{"formula": "surface reaction Ti(NH2)I2_ads → Ti(NH2)I_ads + I_ads on TiN(100), N/Ti termination", "xc": "RPBE//rev-vdW-DF2", "remark": "this method puts whole depositions too far uphill", "reaction energy relative to isolated adsorbed species, without coadsorbate interactions [eV]": 0.46}